DFT results

intermetallic ScMnPb (P4/nmm) was studied in PBEsol, where its S-wave velocity of the polycrystalline material equals 2.023 km/s and its ΘD (elastic) equals 249.8 K.
Pt3 S3 Se2 Te1 (Cm) was studied in r2SCAN+D3(BJ), where its S-wave velocity of the polycrystalline material equals 1.935 km/s and its ΘD (elastic) equals 231.5 K.
Within PET-OMat-S (machine-learned potential), FeCo3Rh4As8 (iron cobalt rhodium arsenide) (Cm) is found to have a S-wave velocity of the polycrystalline material of 2.663 km/s and a ΘD (elastic) of 361.6 K.
Within MACE-MPA-0 (machine-learned potential), Al8 Co1 Cu2 Ni2 Pt3 (I4mm) is found to have a S-wave velocity of the polycrystalline material of 2.520 km/s and a ΘD (elastic) of 355.9 K.